Computed values

DFT-PBEsol gives CdPb4Se5 (I4/mmm) (+1% biaxial strain in the (110) plane) a theoretical band gap of 0.2 eV.

DFT (r2SCAN) predicts that As₆BiK₃Se₁₂ (P3̄) (+2% uniaxial strain along [1-100], other dimensions held) has a mean electron effective mass of 0.36 m_e.

PET-OMat-S (machine-learned potential) gives intermetallic TaMo₃Pt₂Co₂ (Fmm2) a lowest optical phonon at the zone centre (negative if imaginary) of 92.34 cm⁻¹.

r2SCAN+D3(BJ) predicts that C₆H₄Br₂O₂Se (Pc) (at 1 GPa) (remark: without LO-TO splitting) has a highest zone-center phonon frequency of 3156 cm-1.